Calculated properties

We ran r²SCAN+rVV10 with spin–orbit coupling on Sn-for-Te substitution in a freestanding 2H-phase MoTe$_{2}$ monolayer (remark: such values missed their lab check) and found that its transition level above valence band (+1/0) is -0.20 eV, its transition level below conduction band (+1/0) is 1.23 eV, its transition level relative to the vacuum level (+1/0) is -5.14 eV, its transition level above valence band (0/-1) is 0.62 eV, its transition level below conduction band (0/-1) is 0.42 eV and its transition level relative to the vacuum level (0/-1) is -4.33 eV.
We ran DD-RSH-CAM on As on Si's site in Si2ON2 in Cmc21 (remark: the carriers may be the host's own; a charge may not be stable; the host's gap may be too wide; this method missed its lab check) and found that its transition level above valence band (-3/-4) is 7.67 eV and its transition level below conduction band (-3/-4) is 0.44 eV.